compound	symmetry	case	measured	functional	remark	result
MgVO$_{3}$	Cmcm, #63	-	-	LDA	-	magnetization M 0.2 μB per atom
Mn2Ga2Se5	P-3m1	sheet, 1 layer	-	LDA	not the ground state	magnetization M 1.0 μB per atom
Fe$_{3}$CoB$_{2}$	Fmm2, #42	-	-	MACE-MPA-0 (machine-learned potential)	-	arithmetic mean of the Voigt and Reuss shear moduli 152.2 GPa; Young's modulus (Voigt–Reuss–Hill average) 374.9 GPa; max. Γ phonon freq. (computed cell) 526.9 1/cm; E$_{mix}$ (ref. Fe$_{2}$B and Co$_{2}$B, both I4/mcm) -12.68 meV per atom; ν$_{H}$ 0.232; longitudinal sound speed in the polycrystalline material 7.522 km s⁻¹
LaNi$_{4}$Au	P$\bar{6}$m2, #187	neutral Ni vacancy (V$_{Ni}$) (6-fold site), pure-element reservoirs, 36-atom supercell	-	PET-OMat-S (machine-learned potential)	-	E$_{f}$ 0.9 eV
BaAgSn	P4/nmm	(100) surface, 12.2 Å film	-	r2SCAN	-	workfunction 3.0 eV
VCr	Imma	(110) surface, 5.8 Å film	-	LDA	doubtful: it includes the strain energy of another functional's geometry	surface energy 3.9 J/m²
ScSeCl	Pmmn, #59	atomically thin sheet, N = 3 layers	-	PET-MAD-S 1.6+D3(BJ) (machine-learned potential)	-	cleaving energy 0.3 J/m²
(11$\bar{2}$0) CsRhSe$_{2}$ surface	P$\bar{3}$m1, #164	9.7 Å thin film	-	PBEsol	-	surface energy 0.5 J/m²
CsRbAuP	Ama2	(010) surface, 19.0 Å film	-	HISS	-	E$_{vac}$ − E$_{VBM}$ 1.9 eV
Rb4SSe	R-3m	(11-20) surface, 11.0 Å film	-	PBEsol	-	CBM depth below vacuum 1.7 eV
LuAuAl	P31m, #157	substitutional Y impurity at the Lu site (Y$_{Lu}$), site fraction 1/9	-	HSE06	-	ΔE$_{sub}$ -0.1 eV
Hg2Zn3Se5	Cm	neutral Se-on-Hg antisite (site 2 of 2), 30-atom cell	-	r²SCANh	-	computed largest energy gap near the Fermi level 1.363 eV; computed HOMO-LUMO gap 1.363 eV
(110) Hf$_{2}$RhAu$_{3}$ surface	P4mm, #99	4.9 Å thin film	-	PBEsol	doubtful	density of electronic states g(E) within roughly 0.2 eV on either side of the Fermi level 0.664 states/eV per atom
Pb$_{6}$S$_{2}$SeTe$_{3}$	C2/m, #12	neutral Pb-on-S antisite (Pb$_{S}$), pure-element reservoirs, 36-atom supercell	-	HSE06	doubtful: it includes the strain energy of another functional's geometry	E$_{f}$ 2.7 eV
CoPt$_{2}$Ni$_{9}$	P$\bar{3}$m1, #164	-	-	r2SCAN	-	volumetric mass density 11.71 g/cm^3; ⟨d$_{NN}$⟩ 2.506 Å; lattice parameter along the a axis 5.075 Å; c-axis length 6.216 Å; average bond length from Pt to its 12 closest atoms 2.548 Å; average bond length from Co to its 12 closest atoms 2.518 Å
TiTaMo$_{2}$	P4/mmm, #123	substitutional vanadium impurity at the Ta site, site fraction 1/8	-	PET-MAD-S 1.6 (machine-learned potential)	-	ΔE$_{sub}$ 0.3 eV
(100) Ru$_{2}$PtCuAl$_{2}$ surface	Cmmm, #65	8.3 Å thin film	-	LDA	-	workfunction 5.2 eV
UNiO4	Imma	neutral Ni vacancy, 24-atom cell, from the pure elements	-	r2SCAN	-	E$_{f}$ 4.2 eV
(010) Mg$_{2}$AgInSe$_{4}$ surface	Cm, #8	10.6 Å thin film	-	HSE06	-	surface energy 0.4 J/m²
In$_{5}$AlP$_{4}$Sb$_{2}$	P1, #1	substitutional Ge impurity at the P site (Ge$_{P}$) (site 2 of 4), site fraction 1/8	-	HSE06	-	ΔE$_{sub}$ 1.5 eV
Hf2Ti7MnNb2N12	Imma	far pair	-	r2SCAN	-	shortest Mn–Mn distance 5.521 Å
(001) Ta$_{2}$Mn surface	I4/mmm, #139	9.7 Å thin film	-	HSE03	-	density of electronic states g(E) within roughly 0.2 eV on either side of the Fermi level 0.684 states/eV per atom
(11$\bar{2}$0) BaPt$_{2}$In surface	P6$_{3}$/mmc, #194	11.6 Å thin film	-	optPBE-vdW	doubtful	density of electronic states g(E) within roughly 0.2 eV on either side of the Fermi level 0.529 states/eV per atom
MgCd$_{2}$Cl$_{6}$	C2/m, #12	atomically thin sheet, N = 2 layers	-	HSEsol	-	E$_{vac}$ − E$_{VBM}$ 8.9 eV
(10$\bar{1}$0) AuAg surface	P$\bar{3}$m1, #164	9.9 Å thin film	-	HSE06	-	computed E$_{g}$ 0.0 eV
MgPt$_{7}$Sb$_{2}$P$_{2}$	C2/m, #12	substitutional Ge impurity at the Sb site (Ge$_{Sb}$), site fraction 1/8	-	PET-OMat-S (machine-learned potential)	-	ΔE$_{sub}$ 0.4 eV
2H-SnS2	P-3m1	sheet, 2 layers	SnS2 (P-3m1): electron affinity = 4.16 eV (single crystal, 300 K, slight surface contamination, possible band bending, XPS and IPES)	HSE06@PBE	-	CBM depth below vacuum 4.9 eV
Al5As3Sb2	R3m	(11-20) surface, 8.3 Å film	-	LDA	-	computed E$_{g}$ 0.9 eV
La2GaAl5	Amm2	Pb substituting for Ga, 1 in 4	-	LDA	-	density of electronic states g(E) within roughly 0.4 eV on either side of the Fermi level 0.310 states/eV per atom
La$_{3}$RhIn$_{3}$Si$_{2}$	P31m, #157	neutral In-on-La antisite (In$_{La}$), calculated in a cell of 27 atoms	-	HSE06	doubtful: the average over energy may be far from the value at the Fermi level itself, and can even change the other way	density of electronic states g(E) within roughly 0.4 eV on either side of the Fermi level 0.303 states/eV per atom
ordered PbSnSe$_{0.5}$TeS$_{0.5}$	Pm, #6	-	-	PBEsol	-	formation energy from the elements -0.4 eV atom⁻¹
CrIr	P4/mmm	(101) surface, 8.6 Å film	-	vdW-DF	-	workfunction 4.9 eV